* Ta(110) on SrHfO3(001) (orthorhombic perovskite type): r2SCAN+rVV10 equilibrium interfacial distance d_0 1.75 Å
* C2/m Ni3Sn4(001) on Pm-3m SrTiO3(100): r2SCAN+rVV10 closest atomic contact across the interface 1.96 Å, interfacial dipole energy 0.374 eV
* BaMoO4(101)/Sb2Te3(0001): r2SCAN+rVV10 interfacial work of separation 0.280 J m-2, closest atomic contact across the interface 3.25 Å, interfacial dipole energy -0.479 eV
* PbCl2(100)/Si(111) interface, coincidence cell 3: r2SCAN+rVV10 with HSE06 band edges valence band offset ΔE_v (positive if lower in Si) -2.37 eV, conduction band offset ΔE_c (positive if lower in Si) 0.777 eV